{"compound": "amorphous SiO2 with 4.1 OH per nm²", "system": "band of the rock of CH3 bonded to Si (the highest in wavenumber of 3 such; 2 modes per cell) at the reacting site after the step O-H* + SiMe3Cl → O-SiMe2Cl* + CH4, 1.5 nm² cell", "method": "DFT-PBEsol", "remark": "such values missed their lab check in r2SCAN+rVV10; one small patch, and a learned potential made the glass; the product may have lower forms", "intensity-weighted mean harmonic frequency [cm-1]": 808}
{"compound": "SiClI_ad → SiI_ad + Cl_ad on PtSi (011) (Si-terminated, axes b < a < c)", "method": "RPBE//rev-vdW-DF2", "remark": "not checked against measurements", "reaction energy with each species adsorbed separately [eV]": -0.59}
{"compound": "Be–Zn pair (neutral atoms, isolated)", "system": "lowest-energy state found, with respect to the isolated atoms", "method": "scalar-relativistic ωB97M-V", "remark": "not checked against measurements", "interatomic potential at 0.8 Å [eV]": 55.99, "interatomic potential at 0.9 Å [eV]": 36.37, "interatomic potential at 1 Å [eV]": 24.79, "interatomic potential at 1.1 Å [eV]": 17.51, "interatomic potential at 1.2 Å [eV]": 12.68, "interatomic potential at 1.3 Å [eV]": 9.175}
{"compound": "gas-phase reaction RuOF₄ + HCl → RuOClF₃ + HF", "method": "r²SCAN-D4//ωB97X-D3(BJ)", "remark": "the same calculation in ωB97M-V missed its lab check on transition metals' reaction enthalpies", "ΔH of reaction at 298 K [kJ mol⁻¹]": -32.4}
{"compound": "Cu", "space_group": "Fm3̄m, No. 225", "system": "interstitial-substitutional O-P pair (P on the Cu site), 108-atom host supercell", "method": "DFT-r2SCAN", "remark": "not checked against measurements; only an order of magnitude, with no vibrational entropy", "common logarithm of the equilibrium pair formation constant at 100 °C (pairs over the product of unbound solutes, each normalised per host atom, at infinite dilution)": 7.1, "common logarithm of the equilibrium pair formation constant at 400 °C (pairs over the product of unbound solutes, each normalised per host atom, at infinite dilution)": 4.3}
{"compound": "gas-phase reaction RuI3 → RuI2 + I", "method": "r²SCAN-D4//PBE0-D3(BJ)", "remark": "not checked against measurements; spin-orbit coupling is treated only roughly", "bond dissociation energy at 298 K (as an enthalpy) [kJ mol⁻¹]": 192.5}
{"compound": "Si-O hydrolysis step in acidic wet etching of SiO₂ (modeled by the Si(OH)₂F-OSiH₃ cluster) with aqueous H₃O⁺", "system": "no further explicit waters, etchant at 1 mol/L, associative path", "method": "r²SCAN-D4/SMD//B3LYP-D4", "remark": "this method missed its lab check; with so few waters the separated reactants lie too high, so the etchant seems too reactive", "ΔG‡(25 °C, largest rise from reactants or any earlier minimum) [kJ mol⁻¹]": 85.2, "log₁₀(k_TST/s⁻¹) per bond (25 °C, [etchant] = 1 M)": -2.1}
{"compound": "the Lu vacancy on Lu-terminated C15 Al2Lu(100)", "system": "ideal cut, lowest-energy termination", "method": "PBEsol + transition-state theory with r²SCAN vibrations", "remark": "the same calculation in r2SCAN missed its lab check on pure metals' adatoms; a lower path may exist; this ideal face wouldn't be stable in equilibrium", "log10 of the single-defect diffusivity D in cm²/s at T = 300 °C along the faster of two orthogonal in-plane directions": -19.7}
{"compound": "gas-phase abstraction from MoO₂I₂ by SiH₃ to form MoO₂I and SiH₃I", "method": "collision-limit rate theory on ωB97M-V//ωB97X-D3(BJ)", "remark": "not checked against measurements; no saddle was found, and the real rate may be far lower", "log10 of an upper bound on the high-pressure-limit rate coefficient in cm³ molecule⁻¹ s⁻¹ at 100 °C": -9.4, "log10 of an upper bound on the high-pressure-limit rate coefficient in cm³ molecule⁻¹ s⁻¹ at 200 °C": -9.3, "log10 of an upper bound on the high-pressure-limit rate coefficient in cm³ molecule⁻¹ s⁻¹ at 300 °C": -9.3, "log10 of an upper bound on the high-pressure-limit rate coefficient in cm³ molecule⁻¹ s⁻¹ at 400 °C": -9.3}
{"compound": "h-BN", "space_group": "P63/mmc", "system": "interstitial K", "method": "r²SCAN+rVV10", "remark": "a lower state may be missing", "unpaired-electron count n_unp at a net charge of +1": 0.0, "unpaired-electron count n_unp at a net charge of 0": 1}
{"compound": "TiAl₃", "space_group": "I4/mmm, No. 139", "system": "neutral V_Al center, most stable Al vacancy, Al chemical potential set to that of the pure element", "method": "DFT-r2SCAN", "remark": "not checked against measurements", "formation energy E_f [eV]": 2.55}
{"compound": "InGaZnO₄ in the amorphous phase", "system": "O atom (bonded to 1 In, 1 Ga and 1 Zn; 2.97 Å from the defect) at an O vacancy (charge +2; the missing O was bonded to 2 Ga and 1 Zn; nearest metals Zn at 1.9 Å, Ga at 2.1 Å, Ga at 2.7 Å, In at 3.6 Å and Ga at 3.8 Å)", "method": "DFT-r2SCAN", "remark": "not checked against measurements; a learned potential made the glass; includes a lasting rearrangement of the glass; without the cell's charged background, about 0.2 eV higher per unit of positive charge; with the core hole its sign may differ", "initial-state ΔBE(O 1s) vs. the O mean in the defect-free film [eV]": -0.20, "ΔE_B(O 1s, initial state) with respect to the same site in the defect-free cell [eV]": -0.03}
{"compound": "a single C adatom on Ag(111)", "method": "r²SCAN+rVV10", "remark": "not checked against measurements", "adsorption energy referenced to the isolated gas-phase atom (negative if bound) [eV]": -3.055}
{"compound": "Ti adatom on freestanding monolayer 1T-SnSe₂", "method": "r²SCAN+rVV10+SOC", "remark": "a shallow level, mostly set by the cell's size; depends on the cell's size; the same atoms are lower as another defect; such values missed their lab check", "donor level (+1/0) above E_v [eV]": 0.65, "donor ionization energy (+1/0) [eV]": 0.42, "(+1/0) charge transition level relative to the vacuum level [eV]": -5.64}
{"compound": "gas-phase reaction SiH3(NsBu2) → SiH3 + NsBu2", "method": "CCSD(T)//PBE0-D3(BJ)", "remark": "not checked against measurements", "bond dissociation energy at 298 K (as an enthalpy) [kJ mol⁻¹]": 361.4}
{"compound": "reaction Al(EtCp)(CH3)2* → Al(EtCp)(CH3)* + CH3* on Al/Ir-terminated IrAl(110)", "method": "harmonic transition-state theory on RPBE//rev-vdW-DF2", "log10(k_f/s⁻¹) at 200 °C": 10.0, "log10(k_f/s⁻¹) at 300 °C": 10.5, "log10(k_f/s⁻¹) at 400 °C": 10.9, "log₁₀(k_−1/s⁻¹), reverse step, per site with θ = 1 for each reacting adsorbate, T = 300 °C": 4.8, "common logarithm of the reaction probability per molecule striking the surface from the gas at 300 °C": -2.6}
{"compound": "free-standing ZrO₂ slab (parent phase: polar orthorhombic Pca21, orientation: (011), cation layers: 8)", "system": "polarization along c, 2 OH⁻ adsorbed on the positive surface and 2 H⁺ on the negative surface per 38 Å² cell", "method": "r²SCAN on r²SCAN+rVV10 geometries", "remark": "not checked against measurements; includes the effect of the field from its faces' net charge; rough, as the bare film leaves this phase", "reaction energy relative to the bare film per pair of charges added to the surfaces, with uptake of H₂O (negative if favorable) [eV]": -0.760}
{"compound": "Nb–Re pair (neutral atoms, isolated)", "system": "lowest-energy state found, with respect to the isolated atoms", "method": "scalar-relativistic MP2", "remark": "not checked against measurements; lacks spin-orbit coupling, which matters here; less sure, as one determinant describes the pair poorly", "interatomic potential at 1.1 Å [eV]": 126.8, "interatomic potential at 1.2 Å [eV]": 73.21, "interatomic potential at 1.3 Å [eV]": 40.08}
{"compound": "a-HfO₂ slab with 6.7 surface OH per nm²", "system": "reaction O-H* + Hf(NMe2)4 → O-Hf(NMe2)3* + HNMe2 (Hf(NMe2)4 = tetrakis(dimethylamido)hafnium) at a full inhibitor layer of ethanethiol (bound by EtSH + OH* → C2H5S* + H2O; 3.3 per nm²), 1.19 nm² surface unit cell, gas-phase pressure of 10 Pa", "method": "transition-state theory on optB88-vdW//r²SCAN+rVV10", "remark": "not checked against measurements; from a constrained structure, not a true saddle; one patch of a glass that a learned potential made; with estimated vibrations", "log10 of the net rate per site in s⁻¹ at 150 °C, for this reaction in the absence of competing ones": -7.4, "log10 of the net rate per site in s⁻¹ at 250 °C, for this reaction in the absence of competing ones": -7.0, "log10 of the net rate per site in s⁻¹ at 350 °C, for this reaction in the absence of competing ones": -6.7}
{"compound": "gaseous Cu(OH)⁻", "system": "doublet, anion of: hydroxocopper", "method": "ωB97X-D3(BJ)", "ZPE correction [eV]": 0.307}
{"compound": "Cu₂O(100) surface bearing 5.6 bridging OH groups per nm², representing the native oxide of copper", "system": "reaction C4H12NOSi* + H2O → C4H13NOSi + OH* at a full inhibitor layer of bis(dimethylamino)dimethylsilane (bound by SiMe2(NMe2)2 + H* → SiC4H12N* + C2H7N; 1.4 per nm²), simulation cell cross-section 1.43 nm²", "method": "r²SCAN+rVV10", "remark": "this method missed its lab check on layers' densities and losses; the saddle may be that of another motion", "energy barrier with respect to the adsorbed state [eV]": 1.49, "ΔE_TS (vs. separated reactants) [eV]": 0.80}
{"compound": "gas-phase reaction ScCl3(NHMe2) → ScCl3 + HNMe2", "method": "a collision-limit estimate on ωB97M(2)//PBE0-D3(BJ)", "remark": "not checked against measurements", "log10(k∞,max/s⁻¹) at 200 °C": -1.6, "log10(k∞,max/s⁻¹) at 300 °C": 1.9, "log10(k∞,max/s⁻¹) at 400 °C": 4.3}
{"compound": "gas-phase formation of Nb(CH₃O)₄(SiH₃) and CH₃OH from Nb(CH₃O)₅ and SiH₄ by silylation", "method": "r²SCAN-D4//ωB97X-D3(BJ)", "remark": "not checked against measurements; the saddle lies below the separated products", "ΔH‡(298 K) relative to separated reactants on the singlet surface [kJ mol⁻¹]": 113.5}
{"compound": "Ni substituting for Si at the coincidence interface of Pnma NiSi(010) with Ta-terminated WC-type TaN(0001)", "system": "antisite areal density 1/1.42 nm⁻², 5:19 coincidence-site supercell, twisted by 7.4°, with 3.5% and -3% strain on TaN", "method": "DFT-PBEsol", "remark": "not checked against measurements; an idealized interface, with no sites tried inside the TaN", "E_seg,min (from a substitutional site in bulk NiSi, negative if bound) [eV]": -1.77}